Calculated properties

CsOsNO3 [Pnma] was studied in r²SCAN+D3(BJ)-ATM, where its energy of formation equals -1.1 eV/atom.